We ran r2SCAN meta-GGA on MoCu₄Al₃ [P4/mmm] and found that its mass per unit volume is 6.840 g/cm^3, its average distance from each atom to its closest neighbor is 2.555 Å, its lattice parameter a is 3.965 Å, its unit-cell edge length c is 6.655 Å and its average Cu-site bond length (8 nearest neighbors) is 2.590 Å.